With DFT (r2SCAN), we obtain for a freestanding sheet of ordered W$_{0.5}$Mo$_{0.5}$Te$_2$ (under an in-plane biaxial strain of -1.6%) (remark: without LO-TO splitting) a top zone-centre optical mode of 288 1/cm.
With DFT (PBE), we obtain for TiSe2O6 (space group P21/c) (-3% biaxial strain in the (100) plane) an E(ε) − E(0) of 4.150 meV/atom and an average in-plane stress (tensile positive) of -1.644 GPa.
Calculations on FeNiP6 (space group C2/m) with DFT (PBE) yield a V/N of 14.6 Å3/atom.
With MACE-MPA-0 (machine-learned potential), we obtain for trigonal Ru$_3$Pt$_2$ (space group P$\bar{3}$m1, trigonal) a V/N of 16.7 Å3/atom.
With DFT (PBEsol), we obtain for a freestanding sheet of ZrSe$_2$ (+2.4% uniaxial strain along the shortest lattice vector, other dimensions fixed) an ionisation energy of 5.57 eV.
With DFT (PBEsol), we obtain for rhombohedral AgCu$_3$Co$_2$Sb$_2$ (space group R3m, rhombohedral) a ρ of 9.107 g cm⁻³, a mean nearest-neighbor separation of 2.478 angstrom, an a of 4.026 angstrom, a c-axis lattice parameter of 25.72 angstrom and a mean radius of the first coordination shell around the antimony site of 2.812 angstrom.
Calculations on trigonal Na$_2$InScO$_4$ (space group P$\bar{3}$m1, trigonal) (using the Cu$_2$InScO$_4$ cell parameters) with DFT (PBE) yield a computed electronic band gap of 1.57 eV.
Calculations on cubic NbP (space group Fm$\bar{3}$m, cubic) with DFT (PBEsol) (remark: doubtful) yield a density of states within about 0.2 eV of the Fermi energy of 0.714 states/eV per atom and an average electron speed at the Fermi level of 6.865 10⁵ m/s.
Calculations on rhombohedral GaScCl$_6$ (space group R3, rhombohedral) with hybrid DFT (HSE06) yield a computed minimum direct band gap of 4.809 eV.
With optB88-vdW, we obtain for Mo3ReS6Se2 (space group Cm, #8) (under +4.5% shear between [100] and [010]) a density of states within about 0.4 eV of the Fermi energy of 0.282 states/eV per atom.
Calculations on a freestanding sheet of InSe (under an in-plane biaxial strain of +2%) with HSE06@PBE yield a computed electronic band gap of 2.34 eV.
With rSCAN, we obtain for wurtzite AlSb (space group P63mc) (remark: doubtful: it includes the strain energy of another functional's geometry) an enthalpy of formation of -0.26 eV/atom. Experiment gives AlSb (F-43m) a formation enthalpy of -12.034 kcal/mol, or -0.26092 eV/atom (298 K).
Calculations on orthorhombic ordered WS$_{0.5}$Se$_{1.5}$ (space group Pmn2$_1$, orthorhombic) (biaxially strained by -0.75% in the (001) plane) with PBE+D3(BJ) yield a V/N of 19.0 Å3/atom.
With DFT (PBEsol), we obtain for trigonal RhNi$_2$Ag (space group P3m1, trigonal) a ρ of 10.47 g cm⁻³, a mean nearest-neighbor separation of 2.509 angstrom, an a of 2.651 angstrom, a c-axis lattice parameter of 8.545 angstrom and an average distance from the Ni site to its 12 nearest neighbors of 2.586 angstrom.
Calculations on rhombohedral Mg$_2$SnGeO$_6$ (space group R3, rhombohedral) (at 4 gigapascals) with PBE0@PBE yield a computed minimum direct band gap of 5.960 eV.
With SCAN, we obtain for monoclinic IrCoNi$_2$Si$_4$ (space group Pm, monoclinic) (biaxially strained by +2.4% in the (001) plane) a density of states within about 0.2 eV of the Fermi energy of 0.316 states/eV per atom.
With DFT (PBE), we obtain for NiAs-type ScTe (space group P6$_3$/mmc, hexagonal) a density of states within about 0.2 eV of the Fermi energy of 0.840 states/eV per atom and an average electron speed at the Fermi level of 2.913 10⁵ m/s.
Calculations on orthorhombic LaTaO$_4$ with PBE0@PBE yield a computed electronic band gap of 5.98 eV.
Calculations on orthorhombic TiMo$_2$WTe$_8$ (space group Pmm2, orthorhombic) (biaxially strained by +3% in the (010) plane) with r2SCAN+rVV10 yield a density of states within about 0.4 eV of the Fermi energy of 0.333 states/eV per atom.
With DFT (PBEsol), we obtain for orthorhombic ZrS$_2$ (space group Pca2$_1$, orthorhombic) ([100] axis strained uniaxially by -1.5%) an electron effective mass m* of 0.83 m_0.
With GW (G0W0 from PBEsol), we obtain for Ga2AlBN4 (space group P3m1) (at 8 GPa) a computed minimum direct band gap of 4.703 eV.
With DFT (PBE), we obtain for orthorhombic TiTaW$_2$Co$_{12}$ (space group Amm2, orthorhombic) (biaxially strained by -1.5% in the (001) plane) a computed electronic band gap of 0.00 eV.
Calculations on orthorhombic Hg$_2$Zn$_3$S$_4$Se (space group Imm2, orthorhombic) (+1.5% shear deformation between [100] and [010]) with DFT (PBEsol) yield an electron effective mass m* of 0.07 m_0.
With DFT (PBE), we obtain for NiCu (space group P-6m2) (remark: doubtful) a density of states within about 0.2 eV of the Fermi energy of 0.824 states/eV per atom.
Calculations on tetragonal ordered PbS$_{0.5}$Se$_{0.5}$ (space group P4/mmm, tetragonal) with DFT-LDA yield a bulk modulus of 61 GPa.
With EAM (force field), we obtain for L10 TiAl (at 6 gigapascals) a lowest ω$_{opt}$(Γ) (< 0 if imaginary) of 300.6 1/cm.
Calculations on Na2MnF4 (space group I4/mmm) with DFT-LDA yield an enthalpy of formation of -2.63 eV/atom.
With HSE06@PBE, we obtain for tetragonal SnF$_2$ (space group P4$_2$/mnm, tetragonal) a computed electronic band gap of 3.65 eV.
Calculations on tetragonal Sc$_2$O$_2$Se (space group I4/mmm, tetragonal) with DFT (PBE) yield an electron effective mass m* of 2.94 m_0.
With vdW-DF2, we obtain for cubic Mn$_3$Ga (space group Pm$\bar{3}$n, cubic) a density of states within about 0.2 eV of the Fermi energy of 1.409 states/eV per atom, a near-E$_F$ spin polarization of 38.27 % and a largest local spin magnetic moment μ$_{spin}$ of 0.427 μ_B. In experiments on Mn3Ga (D0_22, I4/mmm), the ordered moment is 3.29 μB (for Mn, 2b site, total magnitude, tilted 21 deg from c-axis, neutron diffraction).
With PBE0@PBE, we obtain for Ca4HfN4 (space group P-1) (+2% biaxial strain in the (100) plane, other dimensions held) a computed electronic band gap of 2.77 eV.
With DFT (PBE), we obtain for Zn3SSeTe (space group Cm, #8) (uniaxially strained by -2.4% along [010]) a computed electronic band gap of 0.88 eV.